Task: estimate the r²SCAN result for CaCoGe (P4/nmm) (no spin).
Answer: computed band gap 0.00 eV

Q: What does r²SCAN give for FO47Sn16TcZr7 (Cm) (remark: the magnetic order is undecided)?
A: The max. atomic moment is 2.46 μB, the magnetization is 0.05 T and the energy of the lowest non-ferromagnetic order relative to the ferromagnetic state is 0.0 meV per magnetic atom.

Q: What does r2SCAN+rVV10 give for Ga6InNi8Zr (P4/mmm)?
A: The cell volume per atom is 12.7 Å³ per atom.

Q: What does r2SCAN+rVV10 give for FeNiSb2TiZr (I212121)?
A: The cell volume per atom is 17.8 Å³ per atom.

Task: estimate the r2SCAN+rVV10 result for the (411) surface of KBa12Ir4 (Im-3).
Answer: surface energy σ 0.43 J m-2

Task: estimate the r²SCAN result for AcB2C (R-3m).
Answer: ρ 7.70 g cm⁻³, decomposition energy ΔEd (compound minus competing phases) 75 meV atom⁻¹, cohesive energy per atom 6.26 eV/atom and total density of states (TDOS) at EF 0.33 per eV per atom

Q: What does r²SCAN give for the (101) surface plane of O6Tl2W (P42/mnm)?
A: The ionisation energy is 6.68 eV.

Q: What does r²SCAN give for N15Zr13 (P-1)?
A: The rigidity modulus is 151 GPa and the tensile modulus is 371 GPa.

Q: What does r²SCAN give for B2F2O3Sr (P21)?
A: The total magnetic moment per atom is 0.00 Bohr magnetons per atom.

Q: What does r2SCAN+rVV10 give for As2GaNaSr4Te3 (P21/c)?
A: The compression modulus is 39 GPa.

Task: estimate the r2SCAN+rVV10 result for the (10-1) surface plane of N3PaSr2 (C2/m).
Answer: ionisation energy 2.86 eV

Task: estimate the r²SCAN result for AgAsSr (P63/mmc).
Answer: rigidity modulus 35 GPa and tensile modulus 87 GPa

Task: estimate the HSE06 result for Zr4O6(OH)4·H2O (C2/c).
Answer: computed band gap 5.63 eV

Q: What does RPA on RPBE's orbitals, for r2SCAN's lowest face give for Li2PtAl2 (I4/mmm)?
A: The γ_RPA is 0.55 J m-2.

Q: What does r²SCAN give for MnN3Ni8Zn3 (Pmmm) (remark: the magnetic order is undecided)?
A: The max. atomic moment is 2.94 μB, the magnetization is 0.09 T, the absolute spin polarisation at the Fermi level is 1 % and the energy of the lowest non-ferromagnetic order relative to the ferromagnetic state is -15 meV per magnetic atom.

Task: estimate the r2SCAN+rVV10 result for La12CoNi9Ir2Al12 (Pm).
Answer: rigidity modulus 34 GPa and tensile modulus 88 GPa